Calculated properties

| formula | space group | system | theory | surface energy σ [J/m²] |
|---|---|---|---|---|
| hexagonal Mg-Cu compound MgCu2 | #194 | (11-22) slab | r2SCAN meta-GGA | 1.41 |